IrZn₆ (space group Cmmm, No. 65) | r2SCAN | computed electronic band gap Eg with SOC included 0.00 eV